Calculated properties

| Compound | Symmetry | System | Method | Remark | Result |
|---|---|---|---|---|---|
| copper | Fm-3m | complex of two manganese atoms replacing two copper atoms, 108-site supercell, 3.55 Å apart, on lattice sites 3.57 Å apart, sharing 4 host neighbours, parallel moments | r2SCAN | not checked against measurements | energy of another magnetic state above this one (with antiparallel moments) 0.036 eV |
| I atom adsorbed on Ir(111) precovered with 1.9 methylcyclopentadienyl (MeCp) groups per nm² | - | 1.61 nm² cell | RPBE//rev-vdW-DF2 | the same calculation in rev-vdW-DF2 missed its lab check on clean surfaces; the clean surface's cell may differ in width | change in adsorption energy from the clean surface (positive if weaker) 0.32 eV |
| W(CO)₆ on unpassivated, bare Ni(111) | - | coverage 1.20 per nm², intact | vdW-DF2 | at best metastable, as a reacted form is lower in r2SCAN+rVV10 | shortest bond from adsorbate C to surface Ni 1.87 Å |
| ordered Hf₀.₅Zr₀.₅O₂ | P2₁ | chromium in an interstitial position (Crᵢ), an ordered alloy | r2SCAN | - | distance from the Cr atom to its nearest neighbour, O (charge +5) 1.71 Å; distance from the Cr atom to its nearest neighbour, O (charge +4) 1.83 Å; distance from the Cr atom to its nearest neighbour, O (charge +3) 1.89 Å; distance from the Cr atom to its nearest neighbour, O (charge +2) 1.93 Å; distance from the Cr atom to its nearest neighbour, O (charge -1) 1.96 Å; distance from the Cr atom to its nearest neighbour, O (charge -2) 2.00 Å |
| gaseous CoCl2(OH) | - | name: dichloro(hydroxo)cobalt | binary-encounter-Bethe (BEB) theory on G0W0 levels//ωB97X-D3(BJ) | not checked against measurements | total electron-impact ionization cross section at 12 eV 0.0471 Å²; total electron-impact ionization cross section at 15 eV 1.34 Å²; total electron-impact ionization cross section at 20 eV 3.80 Å²; total electron-impact ionization cross section at 30 eV 7.28 Å²; total electron-impact ionization cross section at 50 eV 10.5 Å²; total electron-impact ionization cross section at 70 eV 11.4 Å² |
| thermal ALD of Co on Co(0001) from Co(tmeda)Cl2, then Si2H6 | - | doses: 10 Pa for 2 s then 100 Pa for 10 s, with 5 s purges, tmeda: tetramethylethylenediamine | a mean-field microkinetic model on rev-vdW-DF2 (worse than guessing on published processes) | this model missed its lab check; the model has no sink for the precursor's carbon, so any that stays limits growth; some by-products' volatility is assumed; saturation is unsure, as dense layers rebuild the surface; self-limited growth, with solid C favoured | net Co growth per cycle (300 °C) 1.6 atoms/nm² |
| the reaction cyclo[C(CH3)(SiCl)CHCHCHCH]* → (MeCp)* + SiCl* on Si-terminated ZrSi2(021) (axes c < a < b) | - | - | r²SCAN+rVV10//rev-vdW-DF2 | the same calculation in rev-vdW-DF2 missed its lab check | activation barrier from the adsorbed reactant 0.25 eV |
| chlorinated monoclinic HfO₂(-111) bearing 2.3 terminal Cl/nm² and 6.9 μ-Cl/nm² | - | one impact of a neutral 25 eV Ar atom, incident along the normal, aimed at a point 0.1 Å from the middle of the widest gap between the top atoms, on a line that passes 0.14 Å from O 0.6 Å below the top and 1.89 Å from Hf 0.1 Å below the top, slab at 0 K, at the moment of the greatest force on the projectile | r2SCAN | not checked against measurements; one trajectory, not a mean | potential energy (relative to the slab at rest and the projectile far away) 12.51 eV |
| amorphous In-Zn oxide (In:Zn = 5:1) | - | In atom (bonded to 6 O; to 5 O without the defect; 2.88 Å from the defect) at interstitial H (charge -1; as a hydroxyl; nearest metals Zn at 2.4 Å, In at 2.6 Å, In at 2.6 Å, In at 2.7 Å and In at 2.9 Å) | r2SCAN | such values missed their lab check, which had only other elements; a learned potential made the glass; metals trap two of the electrons, and in HSE06 such forms are almost never as stable as charge +1; includes a lasting rearrangement of the glass | quadrupole coupling C_Q of ¹¹⁵In 155 MHz; field-gradient asymmetry η 0.06 |
| rhombohedral lanthanum aluminium oxide | - | silicon–hafnium defect pair (Si_Al–Hf_Al), charge +2, C1 symmetry | r2SCAN | - | mean distance from Si to 6 O neighbours (for the defect's Si) 1.806 Å; net spin moment 0 μB |
| OH-terminated α-cristobalite SiO₂(101) with 4.9 single Si-OH groups per nm² | - | band of the symmetric C-H stretch of CH3 bonded to Al (2 modes per cell) at the reacting site after the step Hf-O-H* + AlMe3 → Hf-O-AlMe2* + CH4 (earlier: HfCl4 binds at O-H and loses Cl as HCl, then H2O replaces the grafted group's Cl with OH, releasing HCl (three times)), 1.6 nm² cell | r²SCAN+rVV10 | not checked against measurements; the product may have lower forms | infrared intensity (per cell, field normal to the surface) 13 km/mol |
| Ga-Zn-O in the amorphous phase (Ga:Zn at. ratio 2:1) | - | O atom (bonded to 2 Ga and 1 Zn; to 2 Ga and 2 Zn without the defect; 3.46 Å from the defect) at interstitial H (charge -1; as H on metal; nearest metals Ga at 1.5 Å, Ga at 3.3 Å, Zn at 3.3 Å, Ga at 3.3 Å and Ga at 3.4 Å) | r2SCAN | not checked against measurements; a learned potential made the glass; usually not the lowest form at this charge; includes a lasting rearrangement of the glass; without the cell's charged background, about 0.2 eV higher per unit of positive charge; with the core hole its sign may differ | initial-state O 1s binding-energy shift (relative to its element's mean in the defect-free film) 0.03 eV; initial-state O 1s binding-energy shift (relative to the same atom without the defect) -0.30 eV |